CH2OH on Cl-precovered Ru(0001) (5.9 Cl/nm²), in-plane cell area 1.02 nm² | optB88-vdW//rev-vdW-DF2 (remark: the same calculation in rev-vdW-DF2 missed its lab check on clean surfaces) | E_form (ref. CH4(g), H2O(g), H2(g)) 0.82 eV | E_ads − E_ads(clean surface), positive if weaker -0.01 eV
reaction (CH3)2NNH2* → N(CH3)2* + NH2* on Mo(110) precovered with 1.1 PhMe per nm², in-plane cell area 1.75 nm² | harmonic transition-state theory on RPBE//rev-vdW-DF2 (remark: any barrier to entering the layer is left out; may be too fast, as any rise to the separated fragments isn't counted) | log₁₀ of the reaction probability per gas-surface collision at 300 °C, without blocking by the layer -4.0